| formula | symmetry | system | theory | remark | result |
|---|---|---|---|---|---|
| Zr3TiN4 | #139 | H_i^{×}, supercell of 32 atoms | HSE06 | - | density of states within about 0.4 eV of the Fermi level 0.316 states/eV per atom |
| La2InBi5 | Cmmm | Sn substituting for In, 1 in 4 | r2SCAN+SOC | - | density of states within about 0.4 eV of the Fermi level 0.612 states/eV per atom |
| B2 RhGa | #221 | - | OFR2 | - | density of states within about 0.4 eV of the Fermi level 0.455 states/eV per atom |
| Nb2Mn3Pd | #194 | Pt_Pd, on 1 of 6 sublattice sites | HISS | - | density of states within about 0.4 eV of the Fermi level 0.677 states/eV per atom |
| Sc4SnC2Se | #187 | - | vdW-DF-cx | - | density of states within about 0.4 eV of the Fermi level 0.260 states/eV per atom |
| TiFe4In | #216 | - | r2SCAN | doubtful | density of states within about 0.4 eV of the Fermi level 0.763 states/eV per atom; spin polarisation near the Fermi level -32.35 %; largest spin moment on one atom 2.432 μB |
| Zr2PtNiGe4 | #6 | - | HSE06 | - | density of states within about 0.4 eV of the Fermi level 0.331 states/eV per atom |
| Zr3MoRu2Si3 | #8 | Ta_Zr (site 1 of 2), on 1 of 9 sublattice sites | HSEsol | - | density of states within about 0.4 eV of the Fermi level 0.256 states/eV per atom |
| RuSn2 | #140 | In_Ru, on 1 of 8 sublattice sites | r2SCAN | - | density of states within about 0.4 eV of the Fermi level 0.456 states/eV per atom |
| Yb2Pd2In | #127 | Pb_In, on 1 of 6 sublattice sites | r2SCAN+SOC | doubtful: the average over energy may be far from the value at the Fermi level itself, and can even change the other way | density of states within about 0.4 eV of the Fermi level 3.912 states/eV per atom |
| LaRhGa5 | #123 | In_Ga (12-fold site), on 1 of 20 sublattice sites | HSE06 | - | density of states within about 0.4 eV of the Fermi level 0.269 states/eV per atom |
| MnNiS4 | #74 | - | PBEsol+SOC | not the ground state | density of states within about 0.4 eV of the Fermi level 0.423 states/eV per atom; largest spin moment on one atom 2.741 μB; largest orbital moment on one atom, in size 0.003 μB |
| Ba2AgZn4Ge3 | #115 | V_Zn^{×} (site 2 of 3), supercell of 40 atoms | r2SCAN+SOC | - | density of states within about 0.4 eV of the Fermi level 0.334 states/eV per atom |
| Sn2Ge3 | #80 | Ge_i^{×}, supercell of 30 atoms | optB88-vdW | - | density of states within about 0.4 eV of the Fermi level 0.189 states/eV per atom |
| Nb3Te4 | #176 | Sc_Nb, 16.7% Sc doping | MGGAC | - | density of states within about 0.4 eV of the Fermi level 0.423 states/eV per atom |
| HfNb4WC4 | #2 | V_C^{×} (next to 2 Hf, 3 Nb and 1 W), supercell of 30 atoms | r2SCAN | - | density of states within about 0.4 eV of the Fermi level 0.403 states/eV per atom |